DFT results

Task: estimate the rev-vdW-DF2 result for Co(PF3)3 adsorbed on CoAl(110) exposing both Al and Co atoms (remark: some starts fell apart, so it may be short-lived).
Answer: shortest Co–Al bond length between adsorbate and surface 2.42 angstrom, r_max(Co–P), adsorbate-internal bonds 2.08 angstrom and r_max(F–P), adsorbate-internal bonds 1.60 angstrom